DFT results

## Sr2MnCu3As4 (strontium manganese copper arsenide) (P-4m2, no. 115), Si-on-As substitution (site 2 of 3), sublattice concentration 1/16
MACE-MPA-0 (machine-learned potential) results
remark: not the ground state
energy of substitution: 0.47 eV

## Sc4Ge2N (I4/mmm, no. 139), S-on-N substitution, sublattice concentration 1/5
SOGGA11 results
remark: doubtful: it includes the strain energy of another functional's geometry
energy of substitution: 1.54 eV

## monoclinic WP2, Sn-on-W substitution, sublattice concentration 1/12
r²SCAN+SOC results
remark: doubtful: it includes the strain energy of another functional's geometry
energy of substitution: 4.05 eV

## 6R-TaSe2 (R3m, no. 160), Pt-on-Ta substitution (site 1 of 2), sublattice concentration 1/8
r²SCAN results
remark: doubtful: it includes the strain energy of another functional's geometry
energy of substitution: 2.04 eV

## Hf3Te2 (hafnium telluride) (I4/mmm, no. 139), Fe-on-Hf substitution (13-fold site), sublattice concentration 1/15
r²SCAN results
remark: doubtful: it includes the strain energy of another functional's geometry
energy of substitution: 1.80 eV

## kesterite AgCuZnSnSe4, Hf-on-Sn substitution, sublattice concentration 1/4
r²SCAN results
energy of substitution: -2.36 eV

## Pt2Si (platinum silicide) (P31m, no. 157), Nb-on-Pt substitution (11-fold site), sublattice concentration 1/18
PBEsol results
energy of substitution: 0.10 eV

## CoSi (cobalt silicide) (P21/c, no. 14), Ir-on-Co substitution, sublattice concentration 1/16
r²SCAN+rVV10 results
remark: doubtful: it includes the strain energy of another functional's geometry
energy of substitution: -0.01 eV

## Nb5S4 (I4/m), Cl substituting for S, 1 in 12
PET-OMat-S (machine-learned potential) results
energy of substitution: 1.26 eV

## intermetallic SrNiAl2 (Cmcm, no. 63), Tl-on-Al substitution, sublattice concentration 1/16
MACE-MPA-0 (machine-learned potential) results
energy of substitution: 0.75 eV

## YPt5Pd2 (Pbam), Cu substituting for Pd, 1 in 8
PBEsol results
energy of substitution: 0.08 eV

## Cu3AsS4 (P-43m, no. 215), Ge-on-S substitution, sublattice concentration 1/16
r²SCAN results
energy of substitution: 1.52 eV

## SrCu2SnSb2 (strontium copper tin antimonide) (P-3m1, no. 164), Ge-on-Sb substitution, sublattice concentration 1/8
PBEsol results
energy of substitution: 0.41 eV

## AgZn3InS5 (P1), Sb substituting for S (site 2 of 10), 1 in 20
LDA results
remark: doubtful: it includes the strain energy of another functional's geometry
energy of substitution: 3.31 eV

## Sr2PdCu4Sb3 (C222), Ga substituting for Sb (4-fold site), 1 in 9
HSE06 results
energy of substitution: 0.85 eV

## intermetallic TiGaAl (I41/amd, no. 141), Mn-on-Ti substitution, sublattice concentration 1/8
PET-OMat-S (machine-learned potential) results
energy of substitution: 1.23 eV

## intermetallic Ag6InAl (P4/mmm, no. 123), Cd-on-Ag substitution (next to 8 Ag, 2 Al and 2 In), sublattice concentration 1/24
OFR2 results
remark: doubtful: it includes the strain energy of another functional's geometry
energy of substitution: 0.06 eV

## Hf3Ge2 (hafnium germanide) (P4/mbm, no. 127), Ir-on-Ge substitution, sublattice concentration 1/12
r²SCAN+SOC results
remark: doubtful: it includes the strain energy of another functional's geometry
energy of substitution: 0.36 eV

## intermetallic AuCu4Sn (F-43m, no. 216), Ga-on-Sn substitution, sublattice concentration 1/4
PET-OMAD-S (machine-learned potential) results
energy of substitution: 0.02 eV

## Nb3ReSe8 (niobium rhenium selenide), Ta-on-Nb substitution (site 3 of 3) in a sheet, sublattice concentration 1/9
r²SCAN results
remark: doubtful: the cell isn't fully relaxed
energy of substitution: 0.19 eV

## ZrPdAs (P63/mmc), Ag substituting for Pd, 1 in 12
r²SCAN results
energy of substitution: 1.78 eV

## NbMo3S2Se6 (P-6m2, no. 187), As-on-Se substitution (site 3 of 3), sublattice concentration 1/18
rev-vdW-DF2 results
remark: doubtful: it includes the strain energy of another functional's geometry
energy of substitution: 1.42 eV

## Pb7S2Te5 (P-1, no. 2), Ge-on-Pb substitution (next to 3 S and 3 Te), sublattice concentration 1/14
r²SCAN results
remark: doubtful: the cells may differ in a second way, such as a distortion that only some of them made, so their differences needn't come from the stated change
energy of substitution: 1.14 eV

## Ga4Al2P3Sb3 (P3m1, no. 156), Sn-on-Ga substitution (site 4 of 4), sublattice concentration 1/12
HSE06 results
remark: doubtful: it includes the strain energy of another functional's geometry
energy of substitution: 1.28 eV